Simulation summary

| formula | symmetry | system | functional | result |
|---|---|---|---|---|
| monoclinic CdHg5Te6 | C2 | - | PET-OMat-S (machine-learned potential) | formation energy from the elements -0.15 eV per atom |
| orthorhombic MgInGaO4 | Imma | - | DFT (PBEsol) | polycrystalline shear wave velocity 3.475 km s⁻¹; θD from the mean sound velocity 510.6 K |
| trigonal Cd3SSeTe | P3m1 | - | PW91 | shear modulus (VRH average) 13.13 GPa; Young's modulus E in the Hill approximation 35.98 GPa; elastic stiffness coefficient c11 66.28 GPa; elastic stiffness coefficient c12 38.52 GPa; elastic stiffness coefficient c13 33.49 GPa; elastic stiffness coefficient c33 74.07 GPa |
| monoclinic VPtTe4 | P2/m | P = 4 GPa | r²SCAN+rVV10 | net magnetic moment μ 0.30 Bohr magnetons per atom |
| hexagonal CoCu | P-6m2 | biaxially strained by +1.5% in the (10-10) plane | DFT (PBEsol) | net magnetic moment μ 0.78 Bohr magnetons per atom |
| trigonal Zr2MoCN2 | P3m1 | - | PET-MAD-S 1.6 (machine-learned potential) | shear modulus (VRH average) 121.1 GPa; Young's modulus E in the Hill approximation 312.0 GPa; elastic stiffness coefficient c11 409.7 GPa; elastic stiffness coefficient c12 175.9 GPa; elastic stiffness coefficient c13 161.4 GPa; elastic stiffness coefficient c33 392.1 GPa |
| hexagonal ordered Cs3SeI0.5Cl0.5 | P-6m2 | - | DFT (r2SCAN) | cell volume per atom 55.8 A^3/atom |
| trigonal lanthanum yttriate | P-3m1 | sheared by +2.25% between the [11-20] and [1-100] axes | DFT-LDA | calculated E_gap 3.58 eV |